## the gas-phase reaction Hf(NMe2)3(OiPr) → Hf(NMe2)2(OiPr) + NMe2
a collision-limit estimate on CCSD(T)//PBE0-D3(BJ) results
remark: not checked against measurements
upper-limit estimate of log10(k_∞ / s⁻¹) at T = 200 °C: -23.3
upper-limit estimate of log10(k_∞ / s⁻¹) at T = 300 °C: -15.8
upper-limit estimate of log10(k_∞ / s⁻¹) at T = 400 °C: -10.5